Formula; Space group; System; Method; Result
orthorhombic Cs2SeS2; Cmc21; -1% uniaxial strain along [001]; M06-2X; computed Eg (direct) 4.450 eV
trigonal Zr2TiVS8; P-3m1; -; SevenNet-0+D3(BJ) (machine-learned potential); wavenumber of the lowest-lying optical phonon at the Brillouin zone centre (negative if imaginary) 21.50 1/cm